{"compound": "InGaZnO4 in a low-density amorphous state at 4.75 g/cm³", "system": "Ga atom (bonded to 4 O; 2.12 Å from the defect) at an O vacancy (charge +2; the missing O was bonded to 2 In, 1 Ga and 1 Zn; nearest metals Ga at 2.1 Å, In at 2.2 Å, In at 2.7 Å, Zn at 2.9 Å and Ga at 3.1 Å)", "method": "LAK on r2SCAN geometries", "remark": "such values missed their lab check; a learned potential made the glass; includes a lasting rearrangement of the glass", "⁷¹Ga QCC (C_Q) [MHz]": 17.6}